Computed values

CsMnO$_2$ (space group Pbca, No. 61)
functional: r2SCAN+U
net spin moment: 1.0 Bohr magnetons per atom

Os$_2$TiAl (space group P6$_3$/mmc, No. 194)
functional: DFT-r2SCAN
net spin moment: 0.0 Bohr magnetons per atom

Cu$_2$MnS$_2$ (space group C2, No. 5)
functional: DFT-r2SCAN
net spin moment: 0.0 Bohr magnetons per atom

TlBi (space group P6$_3$/mmc, No. 194)
functional: r2SCAN+rVV10
net spin moment: 0.0 Bohr magnetons per atom